Computed values

Y2GeSiO7 [Cm, no. 8] by MACE-MPA-0 (machine-learned potential) → K_0 127 GPa